Formula  Symmetry  Case  Theory  Remark  Result
gaseous SiMe2(OSiMe3)2  -  name: octamethyltrisiloxane  B2GP-PLYP-D3(BJ)//ωB97X-D3(BJ)  -  vertical IP 9.73 eV; adiabatic ionisation energy 8.89 eV
the gas-phase ion-pair formation e⁻ + NiH(dmap) → Ni(dmap)⁺ + H⁻ + e⁻  -  dmap: 1-dimethylamino-2-propoxo  B2GP-PLYP-D3(BJ)//ωB97X-D3(BJ)  not checked against measurements  thermodynamic threshold (T = 0 K) 8.68 eV
cubic indium arsenide  F4̄3m  intrinsic SF on (111), εzz = −3% (z ∥ plane normal), enthalpy at the corresponding fixed σzz  LDA on r2SCAN geometries  -  fault-induced potential step ΔV (electron potential energy), crossing towards the cation face 0.020 eV
three-Hf-backed O dangling-bond trap near the amorphous HfO₂/single-layer WS₂ interface  -  depth in a-HfO₂ = 1.9 Å, relative to interface 1  r2SCAN+rVV10  one site in one model; shallow levels aren't counted  q (stable for all EF in the 1L-WS₂ gap) -1 e
atomic H adsorbed on θ-TaN(0001), with a full layer of NH in the places of the next N  -  coverage 1.12 per nm²  r2SCAN+rVV10  an idealized termination  Bader net charge on the adsorbed molecule or its fragments -0.47 e; ΔΦ -0.04 eV; absolute Hirshfeld spin moment of the adsorbate 0.00 μB
gas-phase reaction Ga(nBu)Cl2 → GaCl2 + nBu  -  -  ωB97M-V//PBE0-D3(BJ)  not checked against measurements  bond dissociation enthalpy, ΔH_298 304.1 kJ/mol; ΔrG (298 K, 1 bar) 246 kJ/mol; ΔrG (500 K, 1 bar) 204 kJ/mol; ΔrG (700 K, 1 bar) 163 kJ/mol
amorphous oxide with a metal composition of In:Ga:Zn = 4:2:3  -  O atom (bonded to 2 In and 2 Ga; to 1 In and 2 Ga without the defect; 3.98 Å from the defect) at interstitial H (charge -1; as a hydroxyl; nearest metals In at 2.4 Å, In at 2.5 Å, Ga at 2.9 Å, Ga at 2.9 Å and In at 3.1 Å)  HSE06 on r2SCAN geometries  such values missed their lab check; a learned potential made the glass; it may ionize in a larger cell; metals trap two of the electrons, and in HSE06 such forms are almost never as stable as charge +1; includes a lasting rearrangement of the glass  ¹⁷O C_Q 2.72 MHz
gas-phase reaction SiH3(OSiH3) → SiH2(OSiH3) + H  -  -  ωB97M-V//PBE0-D3(BJ)  -  bond dissociation enthalpy, ΔH_298 391.2 kJ/mol; ΔrG (298 K, 1 bar) 353 kJ/mol; ΔrG (500 K, 1 bar) 326 kJ/mol; ΔrG (700 K, 1 bar) 298 kJ/mol
cubic calcium fluoride  Fm3̄m  point defect Tiᵢ  hybrid DFT (HSE06)  a lower state may be missing; a further charge may be stable; this method missed its lab check  lowest stable charge state q 0.00 e
otherwise H-terminated Si(001)-2×1  -  band of the Si-H stretch of SiH bonded to B and two Si (one mode per cell) at the reacting site after the step BH3(g) → BH2* + H* (at the two atoms of one dimer (bare Si and bare Ge)), cell covering 2.4 square nanometres  DFT (PBEsol)  not checked against measurements; the product may have lower forms; rough, from few k-points  IR band intensity per simulation cell (sum over both field directions parallel to the surface) 91 km/mol
an isolated pair of neutral S and Ar atoms  -  lowest electronic state found  scalar-relativistic r2SCAN  -  HOMO energy at 1 Å -3.92 eV; HOMO energy at 1.1 Å -4.19 eV; HOMO energy at 1.2 Å -4.48 eV; HOMO energy at 1.3 Å -4.76 eV; HOMO energy at 1.4 Å -5.02 eV; HOMO energy at 1.5 Å -5.22 eV
polar orthorhombic (Pca21) Hf0.5Zr0.5O2  -  (101) film at +2% biaxial strain, one quasi-random Hf16Zr16O64 cell, single domain, axis 1 the long one and 3 along the polarization as counted from fluorite  DFT (r2SCAN)  not checked against measurements  elastic stiffness coefficient c44 (Voigt notation) 82 GPa; elastic stiffness coefficient c55 (Voigt notation) 64 GPa; elastic stiffness coefficient c66 (Voigt notation) 109 GPa